When an O atom (bonded to 2 In, 1 Ga and 1 Zn at 1.85 to 2.49 Å) in amorphous InGaZnO4 (defect-free, quenched sample 1) is calculated with r2SCAN with semicore states (remark: such values missed their lab check; a learned potential made the glass), the quadrupole coupling C_Q of ¹⁷O is 3.33 MHz.